Compound	Symmetry	System	Functional	Remark	Quadrupolar coupling constant χ of oxygen-17 [MHz]	Spin density integrated over the atom's Voronoi cell [electrons]
monoclinic HfO2	P21/c	interstitial H next to interstitial O, charge 0, spin 1/2, about C1 symmetry, nucleus: O with 1 O at 2.02 Å, 3 Hf at 2.18 to 2.19 Å and 1 H at 2.28 Å, with the most spin	r²SCAN on HSE06 geometries	this charge is never the stable one	-9.34	0.641
alpha-quartz silicon(IV) oxide	P3_221	As(Si)-Al(Si) pair, charge -1, spin 1/2, about C1 symmetry, nucleus: O with 1 Si at 1.61 Å and 1 As at 1.85 Å, 1.85 Å from the atom with the most spin	r²SCAN on HSE06 geometries	this charge is never the stable one	-5.42	0.219